DFT results

We ran DD-r2SCANH on rhombohedral Si₄P₃H₇ (No. 146) and found that its excess of the least direct gap over the band gap by DD-r2SCANH is 0.05 eV.
We ran DD-r2SCANH with spin-orbit coupling on YBiO2I2 (P4mm) and found that its excess of the least direct gap over the band gap by DD-r2SCANH is 0.23 eV.
We ran DD-r2SCANH on monoclinic LiBeBO₃ (No. 9) and found that its excess of the least direct gap over the band gap by DD-r2SCANH is 0.21 eV.
When tetragonal BaHf₂O₅ (No. 140) is calculated with DD-r2SCANH with spin-orbit coupling, the excess of the least direct gap over the band gap by DD-r2SCANH is 0.08 eV.
When monoclinic TlLuTa₂O₈ (No. 3) is calculated with DD-r2SCANH with spin-orbit coupling, the excess of the least direct gap over the band gap by DD-r2SCANH is 0.13 eV.
When NaLu2TaO4F4 (I-4) is calculated with DD-r2SCANH with spin-orbit coupling, the excess of the least direct gap over the band gap by DD-r2SCANH is 0.00 eV.
When orthorhombic K₂Pb₂Si₂O₉ (No. 63) is calculated with DD-r2SCANH with spin-orbit coupling, the excess of the least direct gap over the band gap by DD-r2SCANH is 0.00 eV.
We ran DD-r2SCANH with spin-orbit coupling on trigonal LuAgTe₂ (No. 156) and found that its excess of the least direct gap over the band gap by DD-r2SCANH is 0.80 eV.
We ran DD-r2SCANH with spin-orbit coupling on CsLu3O5 (Pnma) and found that its excess of the least direct gap over the band gap by DD-r2SCANH is 0.00 eV.
When orthorhombic PtSiS (No. 29) is calculated with DD-r2SCANH with spin-orbit coupling, the excess of the least direct gap over the band gap by DD-r2SCANH is 0.41 eV.
We ran DD-r2SCANH with spin-orbit coupling on orthorhombic Li₂MgSiSe₄ (No. 33) and found that its excess of the least direct gap over the band gap by DD-r2SCANH is 0.00 eV.
We ran DD-r2SCANH with spin-orbit coupling on LiTl2AlF6 (Fm-3m) and found that its excess of the least direct gap over the band gap by DD-r2SCANH is 0.00 eV.
When cubic Cs₂NaInH₆ (No. 225) is calculated with DD-r2SCANH with spin-orbit coupling, the excess of the least direct gap over the band gap by DD-r2SCANH is 0.44 eV.
When ilmenite-type ZnSiO3 (R-3) is calculated with DD-r2SCANH with spin-orbit coupling, the excess of the least direct gap over the band gap by DD-r2SCANH is 0.21 eV.
When cubic Rb₂BaOsO₆ (No. 225) is calculated with DD-r2SCANH with spin-orbit coupling, the excess of the least direct gap over the band gap by DD-r2SCANH is 0.02 eV.
We ran DD-r2SCANH with spin-orbit coupling on triclinic BaSO₄ (barium sulphate) (No. 2) and found that its excess of the least direct gap over the band gap by DD-r2SCANH is 0.00 eV.